We ran HSE06 + spin-orbit coupling on holes in bridgmanite (MgSiO3) [Pnma] and found that its Seebeck coefficient (1e+18 cm⁻³ doping, 600 K) is 827 uV/K, its Seebeck coefficient (1e+19 cm⁻³ doping, 600 K) is 629 uV/K, its Seebeck coefficient (1e+20 cm⁻³ doping, 600 K) is 432 uV/K and its Seebeck coefficient (1e+21 cm⁻³ doping, 600 K) is 241 uV/K.
We ran r2SCAN+rVV10 on tetragonal SrV2F12 [P-4m2] (remark: has imaginary modes) and found that its maximum imaginary frequency in the phonon spectrum (given as negative) is -53 1/cm, its highest lattice vibrational frequency is 825 1/cm and its highest Γ-point LO phonon wavenumber is 825 1/cm.